DFT results

We ran RPBE//rev-vdW-DF2 on the reaction CH3C(O)CC(CH2)O* → CH3C(O)CC(CH)O* + H* on Ir(211) and found that its intrinsic activation energy of the surface step, from the adsorbed reactant is 0.81 eV.
We ran ωB97M-V//r²SCAN+rVV10 on the reaction O-H* + RuCpEt(CO)2 → O-Ru(C5H5)(CO)2* + C2H6 (RuCpEt(CO)2 = dicarbonyl(cyclopentadienyl)(ethyl)ruthenium) at a full inhibitor layer of (dimethylamino)trimethylsilane (bound by SiMe3(NMe2) + H* → SiC3H9* + C2H7N; 0.7 per nm²) on methyl-terminated amorphous SiO$_{2}$ with residual OH (2.8 Si-CH$_{3}$ and 1.4 OH per nm²), a model of SiOCH (1.45 nm² of surface per supercell) (remark: not checked against measurements; one patch of a glass that a learned potential made; the slab may have a lower form) and found that its final-state energy with products adsorbed, relative to reactants at infinite separation is -0.12 eV and its E(separated products) − E(separated reactants) is 0.20 eV.
We ran rev-vdW-DF2 on an ordered monolayer of the phosphonic acid C4H11O3P (R-PO(OH)2 → RPO3* + H2, R = butyl) on pristine (110) facet of Mo (4.09 molecules/nm², 2 per cell) (remark: this kind of calculation missed its lab check) and found that its z$_{max}$(molecules) − z$_{max}$(uncoated surface), excluding H atoms is 7.0 Å.
We ran r²SCAN + Boltzmann transport with a constant mean free path on CaPd2As2 in I4/mmm (r2SCAN structure) (remark: not checked against measurements) and found that its [ρ(B) − ρ(0)]/ρ(0) (orbital, B ⊥ J, mean of three axes, Bλ = 100 T nm) is 0.49 %, its [ρ(B) − ρ(0)]/ρ(0) (orbital, B ⊥ J, mean of three axes, Bλ = 1000 T nm) is 19 %, its longitudinal orbital MR (three-axis average, field × mean free path = 100 T nm) is 0.21 % and its longitudinal orbital MR (three-axis average, field × mean free path = 1000 T nm) is 9.4 %.
When polar orthorhombic HfO$_{2}$ (space group 29) with cation-site Ca at 3.12% and compensating O vacancies on 1.56% of the O sublattice ((111)-oriented film at -1% biaxial strain, single Hf$_{31}$CaO$_{63}$ special quasirandom structure, lowest unconstrained polarization-switching path found for 32 formula units) is calculated with HSE06 on r²SCAN+rVV10 geometries (remark: not checked against measurements), the transition-state energy for polarization switching, relative to the initial polar state is 38.4 meV per formula unit.
We ran rev-vdW-DF2//r²SCAN+rVV10 on NiCp2 adsorbed on Si(100)-(2×1), with one Cl on each dimer atom (adsorbed without dissociation, 0.85/nm²) (remark: not checked against measurements; the gap nearly closes, so it's sensitive to the cell and method) and found that its adsorption energy (negative if bound) is -0.57 eV.
We ran r²SCAN on a $\mathrm{F_{N}}$ center in α-GaN (charge +2, C3v symmetry, atom: the defect's F, with 4 Ga as neighbours) and found that its highest local vibrational mode (LVM) frequency with only this atom allowed to move is 233 1/cm, its Einstein wavenumber along the intermediate principal axis (all other atoms fixed) is 231 1/cm, its ν̃_E (softest axis, all other atoms fixed) is 226 1/cm and its highest single-atom vibrational wavenumber in a 72-site cell with one k-point and all other atoms frozen is 235 1/cm.
When an O atom (bonded to 2 Si at 1.62 Å with an angle of 149°; 1.6 Å from the defect's centre; 1.8 Å into the amorphous SiO2 from the interface) at a Si dangling bond (backed by two O and one Si) (charge 0; spin moment 1 μB; 1.4 Å into the amorphous SiO2 from the interface) in a stack of SiO2 on Si(110) is calculated with r²SCAN ΔSCF on HSE06 geometries (remark: atoms' shifts narrowly missed their lab check; one small model of the interface; the mean of any spin-split line), the O 1s core-level shift relative to the same atom in the defect-free structure is -0.09 eV.
When a free-standing (100) film of 6 cation layers cut from polar orthorhombic (Pca21) ZrO2 (polar axis c, 1×2 cell, bare, doped with 1 Al for Zr and 1 interstitial H per 51 Å² cell, dopants in the second cation layer) is calculated with r²SCAN+rVV10 (remark: not checked against measurements; the doped film is only metastable), the average effective coordination number of Al is 4.6, the mean aluminum bond length ⟨d⟩ is 1.852 Å, the average Bader charge of Al is 2.50 e, the shortest aluminum–hydrogen distance is 2.45 Å and the avg. bond-vector change (far from dopants) is 0.02 Å.
When the $\mathrm{H_{i}}$-$\mathrm{Al_{Hf}}$ associate in monoclinic HfO$_{2}$ in P2$_{1}$/c (lowest-energy configuration for each charge state) is calculated with r²SCAN (remark: not checked against measurements), the Ω$_{rel}$ at q = 0 is -1.3 Å3, the dE_f/dε for biaxial strain in the (001) plane, tension positive, q = 0 is 148 meV/% and the ∂E$_{form}$/∂ε for [100] uniaxial loading with free lateral relaxation, tensile strain positive, charge 0 is 1 meV/%.
When an O atom (bonded to 3 In and 1 Ga at 1.97 to 2.25 Å) in amorphous In-Ga-Zn oxide (In:Ga:Zn = 2:2:1) (defect-free, quenched sample 8) is calculated with LAK on r²SCAN geometries (remark: such values missed their lab check; a learned potential made the glass), the C_Q(¹⁷O) is 1.06 MHz.
When the gas-phase dissociative ionization e⁻ + SiF(NMe2)3 → Si(NMe2)3 + F⁺ + 2 e⁻ is calculated with r²SCAN-D4//ωB97X-D3(BJ) (remark: not checked against measurements), the 0 K thermochemical threshold energy is 24.34 eV.